DFT results

Q: What does HSE06+D3 give for monoclinic ZrICl (space group C2/m)?
A: The calculated direct band gap is 1.097 eV.

Q: What does DFT (PBEsol) give for the (100) face of tetragonal Cu₂Ni₃Co₂ (space group I4mm) (4.9 Å thick film)?
A: The magnetic moment per atom is 0.8 μ_B/atom.

Task: estimate the r2SCAN+rVV10 result for monoclinic ReMo₃S₅Se₃ (space group Cm).
Answer: a-axis lattice constant 26.00 Å, b-axis length 3.202 Å and unit cell dimension c 5.576 Å

Task: estimate the DFT (PBEsol) result for the (001) face of orthorhombic TlRb₂Br₃ (space group Immm) (7.2 Å thick film).
Answer: surface energy σ 0.2 J/m^2

Q: What does HISS give for the (100) surface of Ag2CuSnTe4 (space group I-42m) (15.3 Å film)?
A: The work function is 5.3 eV.

Task: estimate the r2SCAN meta-GGA result for tetragonal VNbLu₂O₈ (space group I-4m2).
Answer: E_form -3.3 eV/atom

Q: What does r2SCAN meta-GGA give for the (11-20) surface of CaYPt4Sn2 (space group P-6m2) (9.0 Å film)?
A: The work function is 4.0 eV.

Task: estimate the PBEsol+DMFT result for Hf6MnAs2 (space group P-62m).
Answer: largest paramagnetic-state d-shell local moment at long times 0.547 Bohr magnetons, largest unscreened (instantaneous) d-shell local moment 1.986 Bohr magnetons and quasiparticle mass enhancement factor m*/mb 1.167

Q: What does PBEsol+DMFT give for tin incorporated on the iron sublattice in L21 Fe₂MnSi (1/16 substitution)?
A: The largest paramagnetic-state d-shell local moment at long times is 2.778 Bohr magnetons and the largest unscreened (instantaneous) d-shell local moment is 3.097 Bohr magnetons.

Q: What does PET-MAD-S 1.6+D3(BJ) (machine-learned potential) give for the (10-10) face of β-ThNa₂F₆ (5.2 Å thick film)?
A: The surface energy σ is 0.5 J/m^2.

Q: What does DFT (PBEsol) give for tellurium incorporated on the selenium sublattice in NiAs-type TiSe (1/18 substitution)?
A: The average DOS within approximately ±0.4 eV of the Fermi level is 0.623 states/eV per atom.

Task: estimate the HSE06 hybrid DFT result for the neutral zirconium vacancy in tetragonal CoFeZr₄ (space group I422) (simulation box of 24 atoms).
Answer: average DOS within approximately ±0.4 eV of the Fermi level 0.724 states/eV per atom

Q: What does BLYP give for the neutral phosphorus vacancy in cubic PtCaP (space group P2₁3) (pure-element reservoirs, 24-atom supercell) (remark: doubtful: it includes the strain energy of another functional's geometry)?
A: The energy of formation is 1.3 eV.

Task: estimate the HSE06 hybrid DFT result for the (10-10) face of hexagonal Ga₃CoZr₂ (space group P6₃/mmc) (4.5 Å thick film).
Answer: average DOS within approximately ±0.2 eV of the Fermi level 0.526 states/eV per atom and max. atomic spin moment ms 1.843 Bohr magnetons

Q: What does DFT (PBEsol) give for zirconium incorporated on the tantalum sublattice in rhombohedral TaHfC₂ (space group R-3m) (1/7 substitution)?
A: The substitutional energy is -0.4 eV.

Q: What does HSE06 hybrid DFT give for manganese incorporated on the chromium sublattice in CuAl2-type Cr₂B (1/16 substitution)?
A: The average DOS within approximately ±0.4 eV of the Fermi level is 0.450 states/eV per atom.

Task: estimate the TM result for the neutral palladium vacancy (site 3 of 4) in tetragonal Pd₉ZrCa₂ (space group P4/mmm) (pure-element reservoirs, 24-atom supercell) (remark: doubtful: it includes the strain energy of another functional's geometry).
Answer: energy of formation 1.4 eV

Q: What does optPBE-vdW give for molybdenum incorporated on the titanium sublattice in cubic Zn₃Ti₃N (space group Fd-3m) (1/12 substitution)?
A: The average DOS within approximately ±0.4 eV of the Fermi level is 0.672 states/eV per atom.

Q: What does r2SCAN meta-GGA give for a neutral Sr-on-La antisite in Sr2Ca4La (space group P3m1) (28-atom cell)?
A: The mean outward relaxation of the nearest neighbours around the defect is 0.030 Å and the maximum change in position of a host atom is 0.064 Å.

Q: What does rVV10 give for a sheet of TaNiTe2 (space group Pmna) (2 layers)?
A: The work function is 4.4 eV.

Task: estimate the PET-OMat-S (machine-learned potential) result for MgPb2S2Se (space group P3m1).
Answer: E_form -0.8 eV/atom

Task: estimate the HSE06 hybrid DFT result for orthorhombic Ga₃Pd (space group Cmcm) (remark: doubtful: it includes the strain energy of another functional's geometry).
Answer: E_form -0.4 eV/atom

Task: estimate the r2SCAN meta-GGA result for monoclinic Pb₄Li₄YGdCa₂ (space group C2/m).
Answer: E_form -0.6 eV/atom

Task: estimate the vdW-DF-cx result for the (110) surface of Ta5Fe (space group P4/mmm) (4.5 Å film) (remark: doubtful).
Answer: average DOS within approximately ±0.2 eV of the Fermi level 1.071 states/eV per atom